Computed values

hexagonal gallium(III) nitride, V(Ga)-Mg(Ga) complex, charge -1, spin 3/2, about C1 symmetry, nucleus: N with 3 Ga at 1.93 to 1.94 Å, 3.6 Å from the atom with the most spin
functional: r²SCAN on HSE06 geometries
remark: in a test radical the isotropic part was over 25% off the all-electron value
¹⁴N Fermi contact hyperfine constant: 19.4 MHz
¹⁴N dipolar HFCC A_dip (A∥ = A_iso + 2A_dip): 11.9 MHz

β-silicon nitride, H(i)-C(N) complex, charge -1, spin 1/2, on the N site with 3 Si at a mean 1.74 Å, about Cs symmetry, nucleus: N with 3 Si at 1.71 to 1.74 Å, 1.74 Å from the atom with the most spin, mean of 2 alike, the higher in isotropic coupling's size of 2 such
functional: PBEsol on HSE06 geometries
remark: this charge is never the stable one
¹⁴N Fermi contact hyperfine constant: 41.6 MHz
¹⁴N dipolar HFCC A_dip (A∥ = A_iso + 2A_dip): 1.41 MHz
¹⁴N quadrupole coupling constant e²qQ/h: -1.99 MHz
atomic spin population (Voronoi partitioning): 0.062 electrons

Si2N2O [Cmc21], F on O's site next to a vacancy of N, charge -1, spin 1/2, about C1 symmetry, nucleus: N with 3 Si at 1.69 to 1.82 Å, 1.82 Å from the atom with the most spin
functional: PBEsol on HSE06 geometries
¹⁴N Fermi contact hyperfine constant: 25.1 MHz
¹⁴N dipolar HFCC A_dip (A∥ = A_iso + 2A_dip): 1.92 MHz
¹⁴N quadrupole coupling constant e²qQ/h: -1.89 MHz
atomic spin population (Voronoi partitioning): 0.050 electrons

wurtzite AlN [P63mc], vacancy of Al, charge 0, spin 3/2, about C3v symmetry, nucleus: N with 3 Al at 1.86 Å, 3.36 Å from the atom with the most spin
functional: HSE06
¹⁴N Fermi contact hyperfine constant: 10.1 MHz
¹⁴N dipolar HFCC A_dip (A∥ = A_iso + 2A_dip): 8.54 MHz
¹⁴N quadrupole coupling constant e²qQ/h: 3.58 MHz
asymmetry of the EFG tensor: 0.00
atomic spin population (Voronoi partitioning): 0.547 electrons
local s-channel spin population (PAW-sphere projection): 0.018 electrons